1. Hf6CN2 (space group P-31m), (0001) surface: DFT (r2SCAN) surface energy σ 2.18 J/m²
2. L10 FePd (space group P4/mmm), (201) surface: DFT (r2SCAN) surface energy σ 1.92 J/m²
3. otavite (CdCO3), (10-14)-oriented surface: r²SCAN+rVV10 surface energy σ 0.64 J/m²
4. Al1 O3 Sc1 (space group No. 148), (0001)-oriented surface: DFT (r2SCAN) surface energy σ 1.71 J/m²
5. Na2 O2 Sr1 (space group No. 164), (0001)-oriented surface: DFT (r2SCAN) surface energy σ 0.35 J/m²
6. Al1 Li1 Se4 Sn1 (space group No. 82), (110)-oriented surface: r²SCAN+rVV10 surface energy σ 0.65 J/m²
7. ScOsGe (space group P-62m), (10-11) surface: DFT (r2SCAN) surface energy σ 2.05 J/m²
8. La1 O1 P1 Zn1 (space group No. 129), (102)-oriented surface: r²SCAN+rVV10 surface energy σ 0.89 J/m²